cubic Sc2O3 [#206], aluminum incorporated on the scandium sublattice neighboring zirconium incorporated on the scandium sublattice, charge -1, on the Sc site with 6 O at 2.12 Å and the Sc site with 6 O at 2.08 to 2.16 Å, atom: Zr with 6 O at 2.06 to 2.35 Å, part of the defect; r2SCAN; ground-state Bader charge of Zr: 1.98 e
PtAl2 [#225], zirconium incorporated on the aluminum sublattice; r2SCAN; q_Bader(Zr): 1.70 e; magnetic moment on the Zr atom: 0 μ_B; defect relaxation volume: 9.7 Å³; shortest zirconium-platinum distance: 2.63 Å; shortest zirconium-aluminum distance: 3.04 Å
Zr_Cu in a-Cu50Zr50, mean over sites; r2SCAN (remark: a learned potential made the glass); net atomic charge of Zr from Bader analysis: 0.19 e; Bader volume of Zr: 19.6 Å³; magnetic moment on Zr: 0 μ_B; d_NN of Zr: 2.60 Å
RhSi [#62], zirconium diffusion via vacancies, on Rh's site, paired with a vacancy of Rh, axes b < a < c; r2SCAN; net atomic charge of Zr from Bader analysis, lowest-energy state: 1.64 e; m_Zr, lowest-energy state: 0 μ_B; relaxation volume in the lowest-energy state: 2.8 Å³; minimum Zr-Si distance in the ground state: 2.67 Å; minimum Zr-Rh distance in the ground state: 2.72 Å